{"formula": "Ti4CN3", "sg": "#65", "xc": "LDA", "density of states within about 0.2 eV of the Fermi energy [states/eV per atom]": 0.368}
{"formula": "MgSc3Pt2", "sg": "#123", "xc": "optB88-vdW", "density of states within about 0.2 eV of the Fermi energy [states/eV per atom]": 0.760}
{"formula": "W3Si4", "sg": "I4/mmm", "xc": "rVV10", "density of states within about 0.2 eV of the Fermi energy [states/eV per atom]": 0.176}
{"formula": "CuAl5", "sg": "#47", "xc": "r²SCAN", "density of states within about 0.2 eV of the Fermi energy [states/eV per atom]": 0.347}